Computed values

Hf0.5Zr0.5O2:(Sc,P) in the polar Pca2₁ phase, on 6.25% and 6.25% of cation sites respectively (fully relaxed (zero stress), one Hf14Zr14Sc2P2O64 SQS realization, single ferroelectric domain, Voigt axes 1 ∥ long lattice vector and 3 ∥ P counted from fluorite) was studied in hybrid DFT (HSE06) (remark: not checked against measurements; linear only in small strains), where its piezoelectric constant e31 equals -1.15 C m⁻², its piezoelectric constant e32 equals -1.25 C m⁻², its piezoelectric constant e15 equals 0.98 C m⁻² and its piezoelectric constant e24 equals 1.12 C m⁻². polar orthorhombic (Pca21) Hf0.5Zr0.5O2 with Li on 6.25% of the cation sites and compensating vacancies on 4.69% of the O sites (stress-free, one quasi-random Hf15Zr15Li2O61 cell, single domain, axis 1 the long one and 3 along the polarization as counted from fluorite) was studied in r²SCAN+rVV10 (remark: not checked against measurements; the polar phase is strongly distorted), where its piezoelectric constant e31 equals 3.67 C m⁻², its piezoelectric constant e32 equals -1.22 C m⁻², its piezoelectric constant e15 equals 0.26 C m⁻² and its piezoelectric constant e24 equals 0.93 C m⁻². Within r²SCAN+rVV10, polar orthorhombic (Pca21) ZrO2 with Nd on 6.25% of the cation sites and compensating vacancies on 1.56% of the O sites ((111) film at -2% biaxial strain, one quasi-random Zr30Nd2O63 cell, single domain, axis 1 the long one and 3 along the polarization as counted from fluorite) (remark: not checked against measurements) is found to have a piezoelectric constant e31 of -0.82 C m⁻², a piezoelectric constant e32 of -2.08 C m⁻², a piezoelectric constant e15 of 0.10 C m⁻² and a piezoelectric constant e24 of 0.73 C m⁻². Al0.67Sc0.33N (wurtzite), Ca content 8.33% and Ti content 8.33% of cation sites (zero pressure, one Al24Sc16Ti4Ca4N48 SQS, single-domain state) was studied in hybrid DFT (HSE06) (remark: not checked against measurements), where its piezoelectric constant e31 equals -0.63 C m⁻², its piezoelectric constant e15 equals -0.19 C m⁻² and its effective piezoelectric stress coefficient e31,f of a clamped film equals -2.92 C m⁻². cation-deficient wurtzite Zn0.67Mg0.33O with 4.17% of cation sites vacant to compensate Sc on 8.33% of cation sites (zero pressure, one Zn26Mg16Sc4O48 SQS, single-domain state) was studied in r²SCAN+rVV10 (remark: not checked against measurements), where its piezoelectric constant e31 equals -0.33 C m⁻², its piezoelectric constant e15 equals -0.31 C m⁻² and its effective piezoelectric stress coefficient e31,f of a clamped film equals -3.07 C m⁻².